Within r2SCAN shifted to the HSE06 gap, tetragonal Ca<sub>2</sub>Na<sub>2</sub>F<sub>7</sub> (space group P-4m2, tetragonal) is found to have a refractive index at 589 nm (E ⊥ c) of 1.40 and a n (E ∥ c, λ = 589 nm) of 6.26.

monoclinic NpSc<sub>2</sub>CuO<sub>8</sub> (space group C2/m, monoclinic) was studied in r2SCAN (remark: Its Cu is formally divalent, but has no moment here. Opposed spins weren't tried, and may lie lower and have a far wider gap, so this state and its values may be false), where its electron effective mass along b equals 0.48 m0, its electron m* at 11° relative to the a–b plane normal equals 1.6 m0 and its electron effective mass at 11° from the a axis equals 4.1 m0.